r²SCAN gives a Zn atom (with a share of the trapped electrons; neighbours O at 1.89 and 1.94 Å; nearest metal Ga at 2.54 Å; 1.62 Å from the defect) at an O vacancy (charge 0; the missing O was bonded to 2 Ga and 1 Zn; nearest metals Zn at 1.6 Å, Ga at 1.8 Å, Ga at 1.8 Å, Zn at 3.2 Å and In at 3.4 Å) in InGaZnO4 quenched into the amorphous state at 270 K ps⁻¹ (remark: such values missed their lab check; a learned potential made the glass) a ⁶⁷Zn C_Q of 41.0 MHz and a ηQ of 0.32.